Calculated properties

CuAu-ordered GaAlAs2 (P-4m2), at 8 GPa by LDA => volume 20.5 Å³ per atom
Ti4PtLi (P4/mmm), -2.4% biaxial strain in the (110) plane by PET-OMat-S (machine-learned potential) => strain energy per atom 7.449 meV/atom, average in-plane normal stress (+ tensile, − compressive) -2.995 GPa
Be2Zn3Se4Te (Imm2) by HSE06 => calculated minimum direct energy gap 2.455 eV
NbRuNiAl (I-4m2), at 8 GPa by r2SCAN => mean density of states in a window of roughly ±0.2 eV centred on EF 0.559 states/eV per atom, mean magnitude of the group velocity on the Fermi surface 2.496 10⁵ m/s
NbNi2 (I4/mmm) by MACE-MPA-0 (machine-learned potential) => softest optical mode frequency at q = 0 (negative if unstable) 161.9 cm⁻¹
FeCoGa2 (C2/m) by r2SCAN+rVV10 (remark: doubtful: it relaxed to a cell whose proportions differ from the given one's by over 8%) => volume 12.1 Å³ per atom
MoAu2 (Fd-3m) by WC => formation energy 0.71 eV atom⁻¹
MgZn3Se4 (P-43m) by PBEsol => bulk modulus B 61 GPa
Sr3FeCu2O6 (C2/m), with the lattice vectors of Ca3FeCu2O6 by LDA+SOC => mean density of states in a window of roughly ±0.4 eV centred on EF 0.274 states/eV per atom, largest local magnetic moment (spin contribution) 2.492 μB, max. abs. orbital moment on a single atom 0.069 μB
CdO (Fm-3m), +1.2% biaxial strain in the (001) plane by BLYP => softest optical mode frequency at q = 0 (negative if unstable) 199.5 cm⁻¹
Sc2InAlN4 (P2/m) by r2SCAN => calculated band-gap energy 1.80 eV
Mg2GeSiP4 (I-4) by evGW@r2SCAN => calculated band-gap energy 2.37 eV
ZrTiMo2Si4 (Pm) by PET-MAD-S 1.6 (machine-learned potential) (remark: doubtful: it relaxed to a cell whose proportions differ from the given one's by over 8%) => bulk modulus B 173 GPa
BaMgB2O5 (C2), -0.5% biaxial strain in the (100) plane by r2SCAN+D3(BJ) => strain energy per atom 0.231 meV/atom, average in-plane normal stress (+ tensile, − compressive) -0.578 GPa
RbLiGa2S4 (I-4) by PBE0 => calculated minimum direct energy gap 4.260 eV
TaNb2B6 (R-3m) by r2SCAN => formation energy -0.73 eV atom⁻¹
PtAl4 (R-3m) by BEEF-vdW => volume 16.1 Å³ per atom
LiTaOsGe (F-43m) by SCAN => volume 13.9 Å³ per atom
Y2Mn2CoCuGe4 (C222) by r2SCAN (remark: without LO-TO splitting) => highest Γ-point phonon frequency 280 cm⁻¹
SrCaAl (P4/nmm) by AM05 => formation energy -0.02 eV atom⁻¹
Mg3Co2Ga (P4/mmm) by PBEsol (remark: doubtful) => lattice constant c 9.608 angstrom
cubic double perovskite Sr2AlNbO6, uniaxially strained by +4.5% along [111] by PBEsol => calculated band-gap energy 2.86 eV
NaAgPtF6 (P312) by r2SCAN (remark: doubtful) => electron effective mass m* 3.71 mₑ
wurtzite ZnS (P63mc), -2.4% uniaxial strain along [11-20] by r2SCAN => mean phonon thermal conductivity κph at a temperature of 300 K 37.42 W m⁻¹ K⁻¹, lattice thermal conductivity perpendicular to the c axis at 300 K 37.19 W m⁻¹ K⁻¹, lattice contribution to the c-axis thermal conductivity at 300 K 37.87 W m⁻¹ K⁻¹, mean κ_lat of the monoisotopic crystal at T = 300 K 41.81 W m⁻¹ K⁻¹ [expt.: unstrained ZnS (F-43m): thermal conductivity 27 W/(m K) (m-ZnS grade); unstrained ZnS (sphalerite, F-43m): thermal conductivity 26.6 W/(m K) (single crystal, 273 K); unstrained ZnS (wurtzite, P63mc): thermal conductivity 27 W/(m K) (in the basal plane)]
Sc2Rh2Zn (Immm) by MACE-MPA-0 (machine-learned potential) => arithmetic mean of the Voigt and Reuss shear moduli 30.70 GPa, E_Hill 83.99 GPa, Hill-averaged Poisson ratio 0.368, polycrystalline longitudinal sound velocity 4.668 km/s, speed of sound (shear waves, polycrystal) 2.134 km/s, Debye temperature from elastic constants 274.3 K
Sr3Ti2ZrO9 (P-3m1) by PBEsol => volume 12.6 Å³ per atom
Ti3Ru5 (P-6m2) by MS2 (remark: doubtful: it includes the strain energy of another functional's geometry) => formation energy -0.11 eV atom⁻¹
HgMn3STe3 (Amm2) by r2SCAN (remark: not the ground state) => formation energy -0.52 eV atom⁻¹
LaAuZnGa2 (I-4m2) by PBEsol => volume 19.6 Å³ per atom
Heusler TiCo2Ge, +1% equibiaxial strain in (110) by r2SCAN (remark: without LO-TO splitting) => highest Γ-point phonon frequency 265 cm⁻¹
Fr3AtI2Br3Cl3 (Cm) by TASK (remark: doubtful) => hole eff. mass (directional harmonic avg.) 1.748 mₑ
TiTaGaC (P-3m1), -3% equibiaxial strain in (0001) by r2SCAN => lattice constant a 2.993 angstrom, lattice constant c 13.75 angstrom, D_calc 9.666 g/cm3, average nearest-neighbor distance 2.286 angstrom, minimum first-shell distance around Ta 2.152 angstrom, maximum distance from Ta to its first-shell neighbors 2.152 angstrom